First-principles data

HfZrO4 (space group Pc), C on O's site next to Ga on Hf's site, polar orthorhombic phase, Hf and Zr in alternate (001) planes, charge 0, spin 1/2, on the O site with 2 Hf and 1 Zr at a mean 2.11 Å, about C1 symmetry, nucleus: O with 2 Zr at 2.03 to 2.16 Å and 1 Hf at 2.07 Å, 2.7 Å from the atom with the most spin by DD-PBE0 on HSE06 geometries (remark: this charge is never the stable one) => isotropic ¹⁷O hyperfine coupling a -12.0 MHz, axial ¹⁷O hyperfine coupling b (A∥ = a + 2b) -4.89 MHz, quadrupole coupling eQVzz/h of ¹⁷O 1.46 MHz, net spin on the atom (in its Voronoi cell) 0.032 electrons
a-In–Ga–Zn–O with cation ratio In:Ga:Zn = 10:1:1, O atom (bonded to 3 In at 2.05 to 2.12 Å), defect-free, melt-quenched sample 7 by DFT (r2SCAN) (remark: such values missed their lab check; a learned potential made the glass) => quadrupole coupling C_Q of ¹⁷O -5.06 MHz, field-gradient asymmetry η 0.85
orthorhombic Ca2Pt2Cd (space group Immm) by DFT (PBEsol) (remark: not checked against measurements) => Fermi surface area summed over both spins 21.4 Å⁻², mean Fermi velocity 7.25 ×10⁵ m/s, density of states at the Fermi level 0.430 states/(eV atom)
hydroxylated α-Al2O3(0001) surface with 15.3 bridging OH groups per nm², C atom (in a molecule with no bond to the surface; bonded to N and 2 C; C-N 1.36 Å, C-C 1.40 to 1.41 Å) of intact adsorbed benzotriazole, areal coverage of 0.73 per square nanometer by r2SCAN ΔSCF on r2SCAN+rVV10 geometries (remark: not checked against measurements) => core-level C 1s binding-energy shift (relative to C bonded to N and 2 C in gaseous benzotriazole, 1.36, 1.39 and 1.41 Å from its heavy neighbours) -1.33 eV, initial-state part of the C 1s shift (relative to C bonded to N and 2 C in gaseous benzotriazole, 1.36, 1.39 and 1.41 Å from its heavy neighbours) -0.48 eV, final-state (screening) part of the C 1s shift (relative to C bonded to N and 2 C in gaseous benzotriazole, 1.36, 1.39 and 1.41 Å from its heavy neighbours) -0.85 eV
single Rh impurity atom in glassy SiOₓ with x = 1.75, charge -1, Fermi level at the gap centre, ⟨lowest-energy site⟩ averaged over the simulation cells by DD-PBE0 on r2SCAN geometries (remark: not checked against measurements; the glass is a bond-switching model) => solution energy (against a free Rh atom) -1.04 eV
first transition state in the aqueous cleavage of the Sc-O bond of Sc(OH)2(H2O)-OSi(OH)3 (a cluster model of a silicate of Sc) by HF with H3O⁺, 3 further explicit waters, etchant at 1 mol/L, its parts already together, a path on which the metal first binds the new group; at this point: Sc-F forms by B3LYP-D4/C-PCM => Sc-O distance (bond to the leaving group) 1.948 Å, magnitude of the imaginary frequency 106 cm-1, Sc-F distance (forming bond) 2.828 Å, angle between the forming bond and the bond to the leaving group 81 degrees
a-In–Ga–Zn–O with cation ratio In:Ga:Zn = 1:1:2, In atom (bonded to 4 O; to 5 O without the defect; 3.94 Å from the defect) at interstitial H (charge -1; as H on metal; nearest metals Ga at 1.6 Å, In at 2.2 Å, Zn at 2.6 Å, Zn at 2.7 Å and Ga at 3.6 Å) by HSE06 on r2SCAN geometries (remark: such values missed their lab check, which had only other elements; a learned potential made the glass; usually not the lowest form at this charge; includes a lasting rearrangement of the glass) => quadrupole coupling C_Q of ¹¹⁵In -305 MHz
hexagonal Ti (space group P63/mmc), vacancy-assisted Ca migration, replacing titanium, with a titanium-site vacancy as its partner by DFT (r2SCAN) (remark: a structure wasn't relaxed in its final electronic state) => magnetic moment of Ca (in the lowest state) 0 μB, relaxation volume (in the lowest state) 4.2 Å³, shortest Ca-Ti distance (in the lowest state) 2.84 Å
diamond (C), Vac_C–Sn_C pair, charge -1, spin 1/2, about C2h symmetry, nucleus: C with 3 C at 1.51 to 1.52 Å and 1 Sn at 2.09 Å, with the most spin, mean of 4 alike by r2SCAN on HSE06 geometries => net spin on the atom (in its Voronoi cell) 0.185 electrons
α-AlF3(01-12) at its sixfold site, reaction Al(NMe3)* + NMe3(g) → Al(NMe3)2* at a top Al atom (originally bonded to 6 F), 1.92 nm² cell by rev-vdW-DF2//r2SCAN+rVV10 (remark: not checked against measurements; a state may be metastable) => reaction energy of the ligand's uptake 0.19 eV
GeSe (amorphous), reaction Ge-Se + NH3 → Ge-NH2 + H-Se of one molecule with one Ge-Se bond, single site chosen for a low-energy product: bond length 2.51 Å, Ge under attack with 3 Se neighbors, departing Se with 2 Ge neighbors and a bond angle of 101° by r2SCAN+rVV10 (remark: a learned potential made the glass; the attacked bond doesn't fully break) => theoretical gap of the cell at Γ (at the transition state) 0.99 eV, theoretical gap of the cell at Γ (in the product) 0.78 eV
a-In–Ga–Zn–O with cation ratio In:Ga:Zn = 2:3:1, O atom (neighbours Ga at 1.88 Å (which has 4 O), Zn at 2.09 Å (4 O), In at 2.21 Å (5 O), Ga at 2.23 Å (5 O); 2.1 Å from the defect) at an O vacancy (charge +2; the missing O was bonded to 1 In and 2 Ga; nearest metals In at 2.0 Å, Ga at 2.3 Å, Ga at 2.5 Å, Ga at 3.5 Å and Ga at 3.7 Å) by r2SCAN with half a core hole (remark: such values missed their lab check; a learned potential made the glass; includes a lasting rearrangement of the glass) => shift of the onset of the O K-edge absorption (relative to the same atom without the defect) -0.69 eV, shift of the centroid of the O K-edge absorption (relative to the same atom without the defect) -0.68 eV
4H-SiC (space group P63mc), B on Si's site next to Mg on Si's site, 4H polytype, charge +1, spin 1, on the quasi-cubic site of Si and the quasi-cubic site of Si, about C1 symmetry, nucleus: Mg with 4 C at 2.15 to 2.29 Å, part of the defect, 2.15 Å from the atom with the most spin by DD-PBE0 on HSE06 geometries (remark: the sign means little, as η is near 1) => quadrupole coupling eQVzz/h of ²⁵Mg -3.38 MHz
Ga7AlAs8 (space group F-43m), Pt on Al's site, an ordered alloy by DD-RSH-CAM => distance from the Pt atom to its nearest neighbour, As (charge +1) 2.40 Å, displacement of the Pt atom from the lattice site (charge +1) 0.10 Å, distance from the Pt atom to its nearest neighbour, As (charge 0) 2.40 Å, displacement of the Pt atom from the lattice site (charge 0) 0.09 Å, distance from the Pt atom to its nearest neighbour, As (charge -1) 2.43 Å, displacement of the Pt atom from the lattice site (charge -1) 0.11 Å
antiferrodistortive SrTiO3, Re_Ti center, charge +2, spin 1/2, about C1 symmetry, nucleus: Sr with 12 O at 2.64 to 2.94 Å, 3.43 Å from the atom with the most spin by r2SCAN on HSE06 geometries (remark: some of the distortion may be the host's own) => quadrupole coupling eQVzz/h of ⁸⁷Sr 9.38 MHz, net spin on the atom (in its Voronoi cell) 0.001 electrons
o-HfO2 (space group Pca21), H_i–Ti_Hf pair, charge 0, spin 1/2, about C1 symmetry, nucleus: Ti with 7 O at 2.08 to 2.34 Å and 1 H at 2.30 Å, part of the defect and with the most spin by DD-PBE0 on HSE06 geometries (remark: not checked against measurements; the electron may be partly the host's own) => quadrupole coupling eQVzz/h of ⁴⁷Ti 55.6 MHz